Calculated properties

According to r2SCAN, the N(1s) photoemission peak of monoclinic Ba2TaN3 in C2/c, #15 (reference: TiN, in space group 225) has a binding energy below the valence band edge of 394.60 eV, a core-level shift of -2.57 eV, an initial-state contribution to the binding energy shift of -3.00 eV and a relaxation contribution to the binding energy shift of 0.43 eV. At the r²SCAN+U level, the O 1s core level of SrV4O9 in P4/n shows a binding energy below the valence band edge of 529.71 eV. At the HSE06 level, the Ba 3d5/2 core level of BaCaSn in Pnma shows a binding energy below the valence band edge of 776.07 eV. According to HSE06, the S(2p3/2) photoemission peak of tetragonal YPS4 in I41/acd, #142 has a binding energy below the valence band edge of 160.32 eV. At the HSE06 level, the Ga(2p3/2) photoemission peak of CuAu-I-type GaSb0.5As0.5 shows a binding energy below the valence band edge of 1113.94 eV. According to HSE06, the O 1s core level of Ba3WO6 in Fm-3m has a binding energy below the valence band edge of 526.16 eV. At the HSE06 level, the B(1s) photoemission peak of rhombohedral Sr7Hf(BO3)6 in R-3, #148 shows a binding energy below the valence band edge of 187.94 eV. According to HSE06, the Si(2p3/2) photoemission peak of alpha-Si3N4 in P31c, #159 has a binding energy below the valence band edge of 99.52 eV. At the r2SCAN level, the Cs(3d) photoemission peak of tetragonal CsAg5Te3 in P42/mnm, #136 (reference: caesium, in space group 229) shows a binding energy below the valence band edge of 724.97 eV, a core-level shift of -1.63 eV, an initial-state contribution to the binding energy shift of -2.23 eV and a relaxation contribution to the binding energy shift of 0.60 eV. According to r2SCAN, the Nb(3d) photoemission peak of rhombohedral Li8TaNb7O24 in R3, #146 (reference: niobium, in space group 229) has a binding energy below the valence band edge of 204.37 eV, a core-level shift of 2.07 eV, an initial-state contribution to the binding energy shift of 0.23 eV and a relaxation contribution to the binding energy shift of 1.84 eV. At the HSE06 level, the Mo(3d5/2) photoemission peak of tetragonal VMoO5 in P4/n, #85 shows a binding energy below the valence band edge of 229.42 eV. According to r2SCAN, the Sr(3d) photoemission peak of pseudowollastonite-type SrSiO3 (reference: strontium, in space group 225) has a binding energy below the valence band edge of 131.09 eV, a core-level shift of -3.11 eV, an initial-state contribution to the binding energy shift of -5.38 eV and a relaxation contribution to the binding energy shift of 2.27 eV. At the r2SCAN level, the Ag 3d core level of chalcopyrite AgAlS2 in I-42d (reference: silver, in space group 225) shows a binding energy below the valence band edge of 367.11 eV, a core-level shift of -1.19 eV, an initial-state contribution to the binding energy shift of -2.30 eV and a relaxation contribution to the binding energy shift of 1.11 eV. According to HSE06, the Co(2p3/2) photoemission peak of hexagonal K6CoSe4 in P63mc, #186 has a binding energy below the valence band edge of 776.91 eV. At the HSE06 level, the S(2p3/2) photoemission peak of tetragonal PdS shows a binding energy below the valence band edge of 160.62 eV. At the HSE06 level, the Te(3d5/2) photoemission peak of tetragonal BiGaTeCl4 in I-4, #82 shows a binding energy below the valence band edge of 568.37 eV.